Formula; Symmetry; System; Functional; Remark; Result
wolframite indium niobate; -; (001) in-plane biaxial strain of -1%; r²SCAN; -; "energy relative to the unstrained cell 2.436 meV/atom; mean in-plane stress, positive in tension -2.962 GPa"
Ga3AlPSb3; R3m; -0.5% biaxial strain in the (0001) plane; PET-OMAD-S (machine-learned potential); -; "energy relative to the unstrained cell 0.440 meV/atom; mean in-plane stress, positive in tension -0.552 GPa"
Hf3AuN; Pm-3m; +2% biaxial strain in the (110) plane; PET-OMat-S (machine-learned potential); -; "energy relative to the unstrained cell 11.03 meV/atom; mean in-plane stress, positive in tension 5.080 GPa"
AgZnIn2; R-3m; -1.2% biaxial strain in the (0001) plane; HSE06; -; "energy relative to the unstrained cell 2.355 meV/atom; mean in-plane stress, positive in tension -1.558 GPa"
FeNi₃S₄; P-43m, cubic; (001) in-plane biaxial strain of +1%; MACE-MPA-0 (machine-learned potential); -; "energy relative to the unstrained cell 1.244 meV/atom; mean in-plane stress, positive in tension 1.172 GPa"
MgCdGe; F-43m; +2.25% uniaxial strain along [111], other dimensions held; MS0; -; "energy relative to the unstrained cell 2.369 meV/atom; uniaxial stress, positive in tension 1.663 GPa"
Ge₂S₃H₂; R-3, rhombohedral; (0001) in-plane biaxial strain of -0.75%; SevenNet-l3i5+D3(BJ) (machine-learned potential); doubtful: it relaxed to a cell whose proportions differ from the given one's by over 8%; "energy relative to the unstrained cell 0.156 meV/atom; mean in-plane stress, positive in tension -0.166 GPa"
Ba2HfSe4; P21/m; +1.12% shear strain between [100] and [010]; MACE-MPA-0 (machine-learned potential); -; "energy relative to the unstrained cell -0.095 meV/atom; shear stress -0.063 GPa"